With r2SCAN on HSE06 geometries, we obtain for the Mg-H pair (Mg_B–H_i) in h-BN (at the measured lattice, charge +1, spin 1/2, about C1 symmetry, nucleus: N with 2 B at 1.44 Å and 1 Mg at 2.00 Å, with the most spin) a quadrupolar coupling constant CQ for nitrogen-14 of 2.97 MHz and a N↑ − N↓ in the atom's Voronoi cell of 0.514 electrons.
Calculations on the gas-phase dissociative electron attachment e⁻ + BCl2(OtBu) → BCl(OtBu) + Cl⁻ with CCSD(T)//ωB97X-D3(BJ) (remark: not checked against measurements) yield a 0 K thermochemical threshold energy of 1.52 eV.
With r2SCAN, we obtain for a Si3≡Si• dangling bond near the HfO2/Si(001) interface (0.7 Å into the Si from interface 2, the lower (001) face of Si against HfO2, total charge 0, reaction: Si-H + H′2 → Si-H′ + HH′) (remark: one path at one site in one model; the same calculation in HSE06 missed its lab check) a barrier for the forward reaction of 1.80 eV, a reverse activation energy of 1.45 eV and a ΔE_rxn of 0.35 eV.
With TASK on r2SCAN geometries, we obtain for β-Ga2O3 (C2/m) with Ta on 8.33% of the Ga sites (3.2×10²¹ cm⁻³) (periodic array of neutral dopants, site beside 6 O, at the undoped r2SCAN lattice, site symmetry m, no spin-orbit coupling) (remark: not checked against measurements; dopant states pin the Fermi level, so the carrier count is an estimate) an average minority-spin Ta d-level energy in the conduction band above the valence-band edge of 7.36 eV, a lower band edge of the minority-spin Ta d states inside the conduction band, above EV of 6.91 eV, a top of the minority-spin Ta d-derived conduction-band states, measured from the valence band maximum of 8.06 eV, a minority-spin Ta d-level occupancy in the CB of 0.0 % and a fraction on the tantalum atom of the minority-spin Ta d level in the conduction band of 58 %.
With HSE06, we obtain for a Si dopant on a Zn site (Si_Zn) in MgZn7Se8 in F-43m (ordered alloy, 24g site with 4-fold Se coordination, mean distance 2.46 Å, atoms exchanged with the pure elemental phases) (remark: not checked against measurements) a formation energy for EF in the middle of the band gap of 2.10 eV, a thermodynamically stable charge state at EF = E_VBM + Eg/2 of 2 e, a ΔEf(q = +2) with the Fermi energy at the VBM of -0.40 eV and a ΔEf(q = 0) with the Fermi energy at the VBM of 3.19 eV.
Calculations on N at a vacancy trap site in Au in Fm-3m with PBEsol on rescaled r2SCAN geometries (remark: not checked against measurements) yield a base-10 logarithm of the number of vacancies per host atom needed to bind half of the nitrogen atoms at 100 °C of -4.6, a base-10 logarithm of the number of vacancies per host atom needed to bind half of the nitrogen atoms at 400 °C of -2.9 and a base-10 logarithm of the number of vacancies per host atom needed to bind half of the nitrogen atoms at 800 °C of -2.2.
With HSE06 ΔSCF on r2SCAN+rVV10 geometries, we obtain for an I atom (bonded to Si; accepting an H bond from O; one of 3 alike) of intact adsorbed SiI4 on amorphous HfO2 with 6.7 OH per nm² (coverage 0.84 per nm²) (remark: not checked against measurements; one small patch, and a learned potential made the glass; at best metastable, as a reacted form is lower) a chemical shift ΔEb of the iodine 3d5/2 binding energy relative to iodine bonded to silicon in SiI4 vapour of -3.22 eV.
Calculations on Zn+Sn co-substituted GaN in the zinc blende structure (cation site fractions: Zn 25%, Sn 25%) (fully relaxed Ga24Zn12Sn12N48 supercell, one special quasi-random structure) with HSE06 on r2SCAN+rVV10 geometries (remark: not checked against measurements) yield a ΔE relative to wurtzite of 6.8 meV per formula unit.
With r2SCAN ΔSCF on r2SCAN+rVV10 geometries, we obtain for a surface Ti atom (bonded to 5 O, and to N of the adsorbate; 0.7 Å below the adsorbate-free surface's top heavy atom; one of 2 alike) beside intact adsorbed SiMe2(NMe2)2 on clean anatase TiO2(101) (at a coverage of 0.86/nm²) (remark: its lab check passed, but had no case like this; its calibration, in a metal, may not carry over; less sure, as electrons probably drifted into a level that the hole pulls down; less sure for a transition metal in a compound) an EB(Ti 2p3/2) (adsorbate-free surface E_vac = 0, calibrated to one experimental line) of 463.29 eV.
With r2SCAN, we obtain for an O atom (bonded to 1 Ga and 2 Zn; 3.21 Å from the defect) at interstitial H (charge -1; as a hydroxyl; nearest metals Ga at 2.5 Å, Zn at 2.5 Å, Ga at 2.5 Å, Ga at 2.7 Å and Ga at 2.8 Å) in Ga-Zn-O in the amorphous phase (Ga:Zn at. ratio 2:1) (remark: not checked against measurements; a learned potential made the glass; metals trap two of the electrons; without the cell's charged background, about 0.2 eV higher per unit of positive charge; with the core hole its sign may differ) an O 1s binding energy shift without final-state effects, relative to the O average in the defect-free film of -0.83 eV and an initial-state chemical shift of the O 1s XPS binding energy from the same atom's defect-free value of -0.08 eV.
Calculations on the reaction SiF4(g) → SiF3* + F* (dissociative adsorption; SiF3 goes to the Si atom and F to the C atom) at an atom of a step's edge and the lower terrace's nearest (bare Si and bare C) on otherwise H-passivated 4H-SiC(000-1) surface with bilayer-high steps (2.62 nm² supercell) with rev-vdW-DF2//r2SCAN+rVV10 (remark: not checked against measurements) yield an adsorption energy before reaction (negative if bound) of -0.27 eV, a reaction energy from separated reactants to product of -0.75 eV and a ΔE_rxn from the separated reactants to the product, at the most favourable site found of -2.67 eV.
With harmonic transition-state theory on optB88-vdW//rev-vdW-DF2, we obtain for the reaction CCHCHCHC* → CHCHCHC* + C* on Al/Cu-terminated θ-CuAl2(101) (remark: the same calculation in rev-vdW-DF2 missed its lab check on barriers; the surface itself rearranges) a decadic logarithm of the forward rate coefficient in s⁻¹ at 200 °C of 1.1, a decadic logarithm of the forward rate coefficient in s⁻¹ at 300 °C of 3.2, a decadic logarithm of the forward rate coefficient in s⁻¹ at 400 °C of 4.8 and a base-10 logarithm of the per-site reverse rate constant in s⁻¹ at 300 °C and unit coverages of 6.8.